Simulation summary

A vacancy of Si in 3C-SiC [F-43m] (3C polytype, charge -1, spin 3/2, about Td symmetry, nucleus: C with 3 Si at 1.83 Å, with the most spin, mean of 4 alike) was studied in DD-PBE0 on HSE06 geometries, where its ¹³C Fermi contact term a equals 43.2 MHz, its ¹³C anisotropic hyperfine parameter b (A∥ = a + 2b) equals 17.1 MHz and its Voronoi spin population of the atom equals 0.589 electrons.

Within PBEsol on HSE06 geometries, a complex of a C dopant on a Si site and a Sn dopant on a Si site (C_Si–Sn_Si) in α-quartz silicon dioxide (charge +1, spin 1/2, about C1 symmetry, nucleus: C with 3 O at 1.26 to 1.29 Å, part of the defect, 2.53 Å from the atom with the most spin) is found to have a ¹³C Fermi contact term a of -0.08 MHz, a ¹³C anisotropic hyperfine parameter b (A∥ = a + 2b) of 0.87 MHz and a Voronoi spin population of the atom of -0.001 electrons.

Within PBEsol on HSE06 geometries, a C interstitial (Cᵢ) in C (carbon) [#227] (charge +1, spin 1/2, about D2 symmetry, nucleus: C with 4 C at 1.52 to 1.55 Å, 2.45 Å from the atom with the most spin, mean of 4 alike) is found to have a ¹³C Fermi contact term a of 5.83 MHz, a ¹³C anisotropic hyperfine parameter b (A∥ = a + 2b) of 0.72 MHz and a Voronoi spin population of the atom of 0.002 electrons.

A complex of substitutional Ga and a C interstitial defect (Ga_Si–Cᵢ) in c-elemental silicon (charge 0, spin 1/2, about C2v symmetry, nucleus: C with 2 Si at 1.82 Å and 1 Ga at 1.92 Å, part of the defect and with the most spin) was studied in r²SCAN on HSE06 geometries (remark: in a test radical the isotropic part was over 25% off the all-electron value), where its ¹³C Fermi contact term a equals 116 MHz and its ¹³C anisotropic hyperfine parameter b (A∥ = a + 2b) equals 54.1 MHz.